Computed values

Within r2SCAN+U, tetragonal Ag2CdO4 (I4_1/amd) is found to have a density of 6.47 g/cm³ and an energy above competing phases of 117 meV/atom. tetragonal Ba2MoO4 (I4/mmm) was studied in DFT-r2SCAN, where its density equals 6.57 g/cm³, its energy above competing phases equals -9 meV/atom, its cohesive energy equals 5.70 eV/atom and its states at Fermi level equals 0.20 per eV per atom. NaCaTiTaO6 (P21) was studied in DFT-r2SCAN, where its formation energy equals -3.17 eV per atom. Within r2SCAN+U, monoclinic VB2O4 (P2_1/c) is found to have a shear modulus of 120 GPa and a Young's modulus of 297 GPa. Y4InTe3 (Cmmm) was studied in r2SCAN+rVV10, where its net magnetic moment equals 0.00 μB per atom. Within r2SCAN+DMFT at 600 K with a fixed double counting, paramagnetic, from the conductivity under 0.5 eV, cubic Ru2FeSn (Fm-3m) is found to have a plasma energy of the conductivity under 0.5 eV by DMFT of 3.88 eV. rhombohedral BaCa2(AsO4)2 (R-3) was studied in DFT-r2SCAN, where its volume equals 13.5 Å³ per atom. alpha-molybdenum trioxide (Pnma) was studied in r2SCAN+D4, where its net magnetic moment equals 0.00 μB per atom.